DFT results

V$_{6}$WO$_{12}$ in R$\bar{3}$ by HSE06 → total magnetic moment per atom 0.63 μB per atom
Zr$_{3}$VSe$_{8}$ in R$\bar{3}$m by r²SCAN+D3(BJ) → total magnetic moment per atom 0.09 μB per atom
V2CrRh5 in Amm2 by WC (remark: not the ground state) → total magnetic moment per atom 0.25 μB per atom
VRuCoGa in F$\bar{4}$3m, (110) face, 6.2 Å thick film by LDA (remark: doubtful) → total magnetic moment per atom 0.00 μB per atom